DFT (PBEsol) run on ordered Sc₀.₈Al₀.₂N(010) slab in Immm, no. 71, 8.9 Å film finished: ionization energy = 3.72 eV
DFT (r2SCAN) run on rhombohedral nickel carbide (remark: doubtful: it includes the strain energy of another functional's geometry) finished: ΔEf = 0.05 eV atom⁻¹ [expt.: Ni3C (hexagonal, R-3c): formation enthalpy = 36 kJ/mol (298 K)]
DFT (PBEsol) run on In4PAs2Sb in Pm, neutral Sb-on-In antisite (next to 1 As, 1 P and 2 Sb), 32-atom cell finished: average nearest-neighbor outward relaxation at the defect site = 0.094 Å, maximum change in position of a host atom = 0.236 Å
DFT (r2SCAN) run on Ag (elemental silver) in Cmcm, no. 63 finished: density of states within about 0.4 eV of the Fermi energy = 0.262 states/eV per atom
DFT-LDA run on MgSn in Pmmn, no. 59 finished: cell length a = 3.544 Å, b lattice parameter = 5.397 Å, c lattice constant = 4.839 Å, density = 5.132 g/cm³, average nearest-neighbor distance = 2.995 Å, shortest interatomic distance = 2.995 Å
DFT (PBEsol) run on La₂Y₂N₃F₃ in Pm, no. 6, Sr-on-La substitution (next to 4 F and 3 N), 12.5% Sr finished: cell length a = 6.053 Å, b lattice parameter = 3.732 Å, c lattice constant = 7.007 Å, ⟨dNN⟩ (dopant site, 7-fold coordination) = 2.605 Å, ΔV_atom/V_atom = 0.001 %
DFT (PBE) run on CdGeN₂ (cadmium germanium nitride), (112̄0) thin film, about 8 Å thick (on the ordered crystal's own axes), with Pb for the outermost Cd finished: calculated bandgap energy = 0.48 eV
MACE-MPA-0 (machine-learned potential) run on ordered Zn₃Ga₀.₅Al₁.₅O₆ in Cm, no. 8 finished: mean atomic volume = 11.1 Å³/atom
DFT (r2SCAN) run on cubic lithium sulphide, neutral missing S atom, 48-atom cell finished: calculated largest energy gap near the Fermi level = 2.189 eV, calculated energy gap between occupied and unoccupied states = 1.594 eV
DFT (PBEsol) run on ordered In₀.₂Al₀.₈Sb in R3m, no. 160 finished: mean atomic volume = 30.3 Å³/atom
DFT (PBE) run on ZnGeN2 in R3m finished: cell length a = 3.221 Å, c lattice constant = 15.97 Å, density = 5.764 g/cm³, average nearest-neighbor distance = 1.893 Å, shortest interatomic distance = 1.797 Å
vdW-DF-cx run on VPtSe₂Te₂ in Cm, no. 8 finished: magnetization M = 0.15 Bohr magnetons per atom
PBE+D3(BJ) run on Hg2ZnSeTe2 in Imm2, (100) surface, 4.4 Å film finished: ionization energy = 5.05 eV
DFT (PBEsol) run on ordered Ba₀.₅Sr₀.₅Ti₀.₅Hf₀.₅O₃(100) slab in I4̄, no. 82, 11.4 Å film finished: E_vac − E_CBM = 3.26 eV
DFT-LDA run on B27 titanium monosilicide(100) slab, 9.6 Å film finished: surface formation energy = 2.75 J/m2
r2SCAN+rVV10 run on ordered HfSnS₁.₅Se₂.₅ in Cm, no. 8 finished: calculated bandgap energy = 0.96 eV
DFT-LDA run on ordered TiSi₀.₅Ge₀.₅ in P2/m, no. 10, neutral Si antisite on the Ge site, 24-atom cell, from the pure elements (remark: doubtful: it includes the strain energy of another functional's geometry) finished: ΔEf = -0.01 eV
DFT (PBEsol) run on ordered In₀.₆Al₀.₄As₀.₈Sb₀.₂ in Cm, no. 8 finished: frequency of the lowest Γ-point optical mode (negative values denote imaginary frequencies) = 46.57 1/cm
DFT (PBE) run on GeSiCSn in P3m1, no. 156, neutral Ge antisite on the Si site, 36-atom cell, from the pure elements finished: ΔEf = 0.42 eV
DFT (PBE) run on ordered Al₀.₄Ga₀.₆As in Cm, no. 8, Sn-on-Al substitution (site 2 of 2), 1 in 6 finished: cell length a = 7.138 Å, b lattice parameter = 4.118 Å, c lattice constant = 16.80 Å, ⟨dNN⟩ (dopant site, 4-fold coordination) = 2.688 Å, ΔV_atom/V_atom = 2.726 %
HSE03 run on ordered Al₀.₅In₀.₅B₅As₆ in Cm, no. 8 (remark: doubtful: it includes the strain energy of another functional's geometry) finished: energy of mixing ΔE_mix (reference states: AlB₅As₆ and InB₅As₆, both in space group Pm) = 0.981 meV atom⁻¹
DFT-LDA run on GaAlNAs in Pmm2, C substituting for N, 25% C finished: density of states within about 0.4 eV of the Fermi energy = 0.186 states/eV per atom
DFT (PBE) run on TaRuNiAl(110) slab in P4mm, no. 99, 6.4 Å film finished: surface formation energy = 1.87 J/m2
DFT (PBE) run on WMoO6 in P4mm, Ta substituting for W, 1 in 4 (remark: doubtful: it includes the strain energy of another functional's geometry) finished: energy of substitution = -0.78 eV
hybrid DFT (HSE06) run on ordered Ga₀.₅Al₀.₅As₀.₇₅Sb₀.₂₅ in R3m, no. 160, neutral Al antisite on the Ga site (next to 4 As), 32-atom cell finished: calculated largest energy gap near the Fermi level = 0.521 eV, calculated energy gap between occupied and unoccupied states = 0.521 eV
vdW-DF-cx run on MoRuAl₄ in Cmmm, no. 65 finished: density of states within about 0.2 eV of the Fermi energy = 0.909 states/eV per atom
PW91 run on Pb5S3Se2 in Immm, (010) surface, 6.1 Å film finished: calculated lowest direct bandgap = 1.552 eV
DFT-LDA run on BiSbS₂I₂ in Pmc2₁, no. 26 finished: calculated lowest direct bandgap = 1.544 eV
r2SCAN+D3(BJ)-ATM run on W₂MoN₃(010) slab in Cm, no. 8, 7.2 Å film (remark: doubtful: it includes the strain energy of another functional's geometry) finished: surface formation energy = 2.30 J/m2
DFT-LDA run on HfNbCN in R3m, no. 160, neutral Nb antisite on the Hf site, 28-atom cell, from the pure elements (remark: doubtful: it includes the strain energy of another functional's geometry) finished: ΔEf = 1.34 eV
PBE0@PBE run on ordered Cd₀.₅Zn₀.₅Te in R3m, no. 160 finished: calculated lowest direct bandgap = 2.071 eV
HSE03 run on rutile germanium oxide(100) slab, 4.4 Å film finished: calculated bandgap energy = 4.08 eV [expt.: bulk GeO2 (rutile, P42/mnm): band gap = 4.68 eV]